formula  space group  system  functional  remark  result  experiment
orthorhombic LiCaN  Pnma  -  DFT-PBEsol  -  cell volume per atom 14.0 Å³/atom  -
rhombohedral RhCo  R3̄m  ε_[0001] = +1.6%, uniaxial  DFT-PBEsol  -  cell volume per atom 12.3 Å³/atom  -
CrOCl  -  sheet  DFT-PBEsol  -  valence band maximum below the vacuum level 5.53 eV  -
orthorhombic KNaMnF₄  Amm2  -  PBEsol+U  -  maximum atom-resolved spin moment 4.131 Bohr magnetons  -
K2NiF4-type Sr₂HfO₄  -  under an applied pressure of 4 GPa  DFT-PBE  -  cell volume per atom 15.1 Å³/atom  -
orthorhombic Ag₂S  Cmcm  -  DFT-r2SCAN  -  calculated band gap E_g 1.46 eV  Ag2S (P21/c): band gap 1.14 eV
rocksalt ZrN  -  -  RPBE  -  B_0 239 GPa  bulk modulus 248 GPa
monoclinic CsK₃Hg₄Sb₄  P2/m  ε_[100] = +3%, uniaxial  DFT-PBE  doubtful  elastic strain energy 3.490 meV atom⁻¹  -
hexagonal InAlN₂  P6̄m2  under an applied pressure of 16 GPa  PBE+rVV10L  -  calculated min. direct gap 1.768 eV  Al0.5In0.5N (alloy, wurtzite, P63mc): optical gap 2.56 eV (film, sputtered on sapphire, degenerate n-type 10^20-10^21 cm-3, Burstein-Moss shifted)
W₂TeSe₃  -  2D slab  DFT-PBEsol  -  calculated band gap E_g 1.48 eV  -
PbPS3  -  sheet, +2% biaxial strain in its plane  CHGNet 0.3.0 (machine-learned potential)  -  elastic strain energy 1.753 meV atom⁻¹; mean in-plane 2D stress (positive = tensile) 0.338 N/m  -
orthorhombic NaGdTi₂O₆  Pmn2₁  -  PBE+U  -  maximum atom-resolved spin moment 6.840 Bohr magnetons  -
PbTi2SnO6  P4/mmm  at 4.5 GPa  DFT-PBE  -  m_h* (harmonic average over directions) 0.406 m_0  -
rhombohedral NiCoO₂  R3̄m  -  DFT-PBEsol  -  formation energy -0.94 eV/atom  -
rhombohedral LaAlO₃  -  ε_[112̄0] = +1.5%, uniaxial  DFT-PBE  doubtful  m_h* (harmonic average over directions) 1.579 m_0  -
rhombohedral Li₂TaNbO₆  R3  ε_[11̄00] = +1.6%, uniaxial  PET-OMAD-S (machine-learned potential)  -  elastic strain energy 1.438 meV atom⁻¹; uniaxial stress (tension positive) 2.746 GPa  -